[r²SCAN+rVV10//rev-vdW-DF2] adlayer of Cp on Al-terminated θ-CuAl2(001), lateral cell area: 1.46 nm² (remark: not checked against measurements): mean formation energy per adsorbate (0.7 per nm², against CH4(g) and H2(g)) = 5.75 eV, mean formation energy per adsorbate (1.4 per nm², against CH4(g) and H2(g)) = 5.73 eV, mean formation energy per adsorbate (2.1 per nm², against CH4(g) and H2(g)) = 5.73 eV, mean formation energy per adsorbate (2.7 per nm², against CH4(g) and H2(g)) = 5.69 eV, mean formation energy per adsorbate (3.4 per nm², against CH4(g) and H2(g)) = 6.05 eV, mean formation energy per adsorbate (4.1 per nm², against CH4(g) and H2(g)) = 6.19 eV
[optB88-vdW//rev-vdW-DF2] Cl/Rh(111) adlayer system with atomic Cl, lateral cell area: 1.01 nm² (remark: a forced packing, past saturation): mean formation energy per adsorbate (12.9 per nm², against Cl2(g)) = -1.06 eV
[RPBE//rev-vdW-DF2] atomic C overlayer on the Al-Ru co-terminated (110) face of RuAl, lateral cell area: 1.01 nm² (remark: not checked against measurements; the surface itself rearranges; at best metastable in rev-vdW-DF2): mean formation energy per adsorbate (11.8 per nm², against CH4(g) and H2(g)) = 2.88 eV
[optB88-vdW//rev-vdW-DF2] Cl/W(110) adlayer system with atomic Cl, lateral cell area: 1.14 nm²: mean formation energy per adsorbate (12.3 per nm², against Cl2(g)) = -2.08 eV, mean formation energy per adsorbate (14.1 per nm², against Cl2(g)) = -1.65 eV
[r²SCAN+rVV10//rev-vdW-DF2] overlayer of atomic oxygen on the Sc/Si-terminated (010) surface of ScSi (lattice parameters c < a < b), lateral cell area: 1.16 nm² (remark: not checked against measurements; the surface itself rearranges; lies above a mixture of thinner and denser layers in rev-vdW-DF2; the program warned about an electronic state): mean formation energy per adsorbate (2.6 per nm², against O2(g)) = -4.22 eV, mean formation energy per adsorbate (9.5 per nm², against O2(g)) = -4.35 eV, mean formation energy per adsorbate (12.0 per nm², against O2(g)) = -4.42 eV
[optB88-vdW//rev-vdW-DF2] atomic H overlayer on the Al-Co co-terminated (110) face of CoAl, lateral cell area: 0.91 nm² (remark: not checked against measurements): mean formation energy per adsorbate (17.6 per nm², against H2(g)) = -0.42 eV, mean formation energy per adsorbate (19.7 per nm², against H2(g)) = -0.34 eV, mean formation energy per adsorbate (21.9 per nm², against H2(g)) = -0.25 eV, mean formation energy per adsorbate (23.0 per nm², against H2(g)) = -0.21 eV
[rev-vdW-DF2] Cu(111) with an adsorbed Me-amd layer, 1.41 nm² cell, Me-amd: N,N'-dimethylacetamidinate (remark: not checked against measurements): mean formation energy per adsorbate (0.7 per nm², against CH4(g), NH3(g) and H2(g)) = 3.74 eV, mean formation energy per adsorbate (1.4 per nm², against CH4(g), NH3(g) and H2(g)) = 3.76 eV, mean formation energy per adsorbate (2.1 per nm², against CH4(g), NH3(g) and H2(g)) = 3.74 eV, mean formation energy per adsorbate (2.8 per nm², against CH4(g), NH3(g) and H2(g)) = 3.76 eV, mean formation energy per adsorbate (3.5 per nm², against CH4(g), NH3(g) and H2(g)) = 3.90 eV, mean formation energy per adsorbate (4.3 per nm², against CH4(g), NH3(g) and H2(g)) = 4.35 eV
[rev-vdW-DF2] C-covered Al3Ta(110) surface with Al termination (atomic C adlayer), lateral cell area: 1.4 nm² (remark: not checked against measurements): mean formation energy per adsorbate (0.7 per nm², against CH4(g) and H2(g)) = 2.57 eV
[rev-vdW-DF2] Ni/Si-terminated NiSi(010) surface with an adsorbed CHC layer (lattice constants b < a < c), lateral cell area: 1.16 nm² (remark: not checked against measurements; the surface itself rearranges): mean formation energy per adsorbate (10.4 per nm², against CH4(g) and H2(g)) = 3.59 eV
[r²SCAN+rVV10//rev-vdW-DF2] adlayer of NiCp on Ni(111), lateral cell area: 1.32 nm² (remark: not checked against measurements; its magnetic state may differ from rev-vdW-DF2's): mean formation energy per adsorbate (3.0 per nm², against Ni(s), CH4(g) and H2(g)) = 5.75 eV, mean formation energy per adsorbate (3.8 per nm², against Ni(s), CH4(g) and H2(g)) = 6.00 eV, mean formation energy per adsorbate (4.5 per nm², against Ni(s), CH4(g) and H2(g)) = 6.22 eV, mean formation energy per adsorbate (5.3 per nm², against Ni(s), CH4(g) and H2(g)) = 6.55 eV
[RPBE//rev-vdW-DF2] atomic I overlayer on the Co-Si co-terminated (110) face of CoSi2, lateral cell area: 1.21 nm² (remark: not checked against measurements): mean formation energy per adsorbate (5.8 per nm², against I2(g)) = -0.90 eV, mean formation energy per adsorbate (6.6 per nm², against I2(g)) = -0.80 eV, mean formation energy per adsorbate (7.4 per nm², against I2(g)) = -0.72 eV
[RPBE//rev-vdW-DF2] O/Ir(211) adlayer system with atomic O, lateral cell area: 1.09 nm²: mean formation energy per adsorbate (0.9 per nm², against O2(g)) = -2.28 eV, mean formation energy per adsorbate (3.7 per nm², against O2(g)) = -2.01 eV, mean formation energy per adsorbate (5.5 per nm², against O2(g)) = -1.68 eV, mean formation energy per adsorbate (7.3 per nm², against O2(g)) = -1.53 eV, mean formation energy per adsorbate (9.1 per nm², against O2(g)) = -1.36 eV, mean formation energy per adsorbate (11.0 per nm², against O2(g)) = -1.18 eV
[RPBE//rev-vdW-DF2] NH adsorbed on N/Ti-terminated TiN(100), lateral cell area: 1.07 nm² (remark: not checked against measurements; the surface itself rearranges): mean formation energy per adsorbate (8.4 per nm², against NH3(g) and H2(g)) = 1.27 eV, mean formation energy per adsorbate (9.3 per nm², against NH3(g) and H2(g)) = 1.32 eV
[RPBE//rev-vdW-DF2] an adlayer of N(CH3)2 on Mo/Si-terminated tetragonal MoSi2(110), 1.25 nm² cell (remark: not checked against measurements; the surface itself rearranges; a forced packing, past saturation): mean formation energy per adsorbate (7.2 per nm², against CH4(g), NH3(g) and H2(g)) = 4.23 eV
[r²SCAN+rVV10//rev-vdW-DF2] an adlayer of atomic Cl on Si-terminated IrSi(011) (axes b < a < c), 1.57 nm² cell (remark: not checked against measurements): mean formation energy per adsorbate (0.6 per nm², against Cl2(g)) = -2.49 eV, mean formation energy per adsorbate (2.5 per nm², against Cl2(g)) = -2.46 eV, mean formation energy per adsorbate (5.1 per nm², against Cl2(g)) = -2.39 eV, mean formation energy per adsorbate (6.4 per nm², against Cl2(g)) = -2.22 eV, mean formation energy per adsorbate (7.6 per nm², against Cl2(g)) = -2.13 eV, mean formation energy per adsorbate (8.9 per nm², against Cl2(g)) = -2.01 eV
[optB88-vdW//rev-vdW-DF2] NH-covered Mo/N-terminated β-Mo2N(001) surface, lateral cell area: 1.08 nm² (remark: not checked against measurements; at best metastable in rev-vdW-DF2): mean formation energy per adsorbate (14.8 per nm², against NH3(g) and H2(g)) = 0.31 eV
[optB88-vdW//rev-vdW-DF2] H adlayer on the Si-terminated C54 TiSi2(111) surface, lateral cell area: 1.36 nm² (remark: not checked against measurements; the surface itself rearranges; lies above a mixture of thinner and denser layers in rev-vdW-DF2): mean formation energy per adsorbate (6.6 per nm², against H2(g)) = -0.19 eV, mean formation energy per adsorbate (8.8 per nm², against H2(g)) = -0.14 eV, mean formation energy per adsorbate (11.0 per nm², against H2(g)) = -0.12 eV
[optB88-vdW//rev-vdW-DF2] an adlayer of atomic Cl on Al/Rh-terminated RhAl(110), 1.01 nm² cell (remark: not checked against measurements): mean formation energy per adsorbate (1.0 per nm², against Cl2(g)) = -2.14 eV, mean formation energy per adsorbate (3.0 per nm², against Cl2(g)) = -2.16 eV, mean formation energy per adsorbate (4.0 per nm², against Cl2(g)) = -2.19 eV, mean formation energy per adsorbate (5.9 per nm², against Cl2(g)) = -2.10 eV, mean formation energy per adsorbate (6.9 per nm², against Cl2(g)) = -2.02 eV, mean formation energy per adsorbate (7.9 per nm², against Cl2(g)) = -2.00 eV
[r²SCAN+rVV10//rev-vdW-DF2] adlayer of CH on the Si-terminated (111) surface of NiSi2, lateral cell area: 1.15 nm² (remark: not checked against measurements; the surface itself rearranges; lies above a mixture of thinner and denser layers in rev-vdW-DF2): mean formation energy per adsorbate (3.5 per nm², against CH4(g) and H2(g)) = 1.89 eV
[optB88-vdW//rev-vdW-DF2] layer of atomic fluorine adsorbed on silicon-terminated TiSi(210) (cell axes ordered b < c < a), lateral cell area: 0.97 nm² (remark: not checked against measurements; lies above a mixture of thinner and denser layers in rev-vdW-DF2): mean formation energy per adsorbate (6.2 per nm², against F2(g)) = -3.96 eV, mean formation energy per adsorbate (8.2 per nm², against F2(g)) = -3.87 eV, mean formation energy per adsorbate (10.3 per nm², against F2(g)) = -3.82 eV, mean formation energy per adsorbate (12.3 per nm², against F2(g)) = -3.79 eV
[optB88-vdW//rev-vdW-DF2] adlayer of MoCp on Mo(110), lateral cell area: 1.75 nm² (remark: not checked against measurements; lies above a mixture of thinner and denser layers in rev-vdW-DF2): mean formation energy per adsorbate (1.1 per nm², against Mo(s), CH4(g) and H2(g)) = 4.43 eV, mean formation energy per adsorbate (2.3 per nm², against Mo(s), CH4(g) and H2(g)) = 4.46 eV
[r²SCAN+rVV10//rev-vdW-DF2] BH on Co(0001), lateral cell area: 0.85 nm² (remark: not checked against measurements; lies above a mixture of thinner and denser layers in rev-vdW-DF2; its magnetic state may differ from rev-vdW-DF2's): mean formation energy per adsorbate (9.4 per nm², against BH3(g) and H2(g)) = -1.38 eV, mean formation energy per adsorbate (16.5 per nm², against BH3(g) and H2(g)) = -1.20 eV
[r²SCAN+rVV10//rev-vdW-DF2] NH2 on Pt(111), lateral cell area: 1.29 nm²: mean formation energy per adsorbate (11.7 per nm², against NH3(g) and H2(g)) = 0.29 eV
[optB88-vdW//rev-vdW-DF2] NH2 adsorbed on PtSi(011) with Si termination (axes b < a < c), lateral cell area: 1.58 nm² (remark: not checked against measurements; lies above a mixture of thinner and denser layers in rev-vdW-DF2): mean formation energy per adsorbate (5.7 per nm², against NH3(g) and H2(g)) = -1.06 eV, mean formation energy per adsorbate (6.3 per nm², against NH3(g) and H2(g)) = -0.96 eV